| Formula | Case | Theory | Remark | log₁₀ of the forward rate constant k_f (s⁻¹) at 200 °C | log₁₀ of the forward rate constant k_f (s⁻¹) at 300 °C | log₁₀ of the forward rate constant k_f (s⁻¹) at 400 °C |
|---|---|---|---|---|---|---|
| bond cleavage in H2O2* yielding OOH* and H* on the (111) facet of Rh after preadsorption of 1.9 C5H4Et per nm² | surface cell area 1.57 nm² | harmonic transition-state theory on optB88-vdW//rev-vdW-DF2 | the same calculation in rev-vdW-DF2 missed its lab check on clean surfaces' barriers; may be too fast, as any rise to the separated fragments isn't counted; a reactant or product has no intact minimum | 8.9 | 9.6 | 10.0 |
| the reaction HCOOH* → HCO* + OH* on Mo(110) precovered with 2.7 CH2CHCH2 per nm² | 1.12 nm² cell | harmonic transition-state theory on rev-vdW-DF2 | this method missed its lab check on clean surfaces' barriers | 10.3 | 10.9 | 11.3 |